Computed values

DFT (r2SCAN) gives PtYCaSi3 (No. 44) an ω_p of 3.62 eV, a r.m.s. Fermi speed of 4.38 ×10⁵ m/s, an electrical resistivity times electron MFP of 18.8 ×10⁻¹⁶ Ω m², a minimum unscreened plasma frequency of 3.49 eV, a maximum plasma frequency of 3.83 eV and a product of resistivity and electron mean free path along the most favourable axis of 14.4 ×10⁻¹⁶ Ω m².